Calculated properties

Crystal	Space group	Functional	Mixing enthalpy with respect to I41md TaAs and I41md TaP [meV per atom]
Ta2AsP	Pc	DFT-PBE	20.30